Calculated properties

r2SCAN run on Mn2CoAu [P4/mmm] finished: nearest-neighbour Mn–Co distance = 2.57 Å, nearest-neighbour Mn–Au distance = 2.73 Å
r2SCAN run on Hf2Mn3Ga [P63/mmc] finished: N(EF) with SOC = 0.75 per eV per atom
r2SCAN with spin–orbit coupling run on MnAuZn3 [Cmcm] finished: magnetic anisotropy energy density = 1.02 MJ/m³, MAE = 0.47 meV per magnetic atom
r2SCAN+rVV10 run on HgI2-type ZnCl2 finished: hole eff. mass (ab plane) = 2.0 m₀, m*h,∥c = 4.4 m₀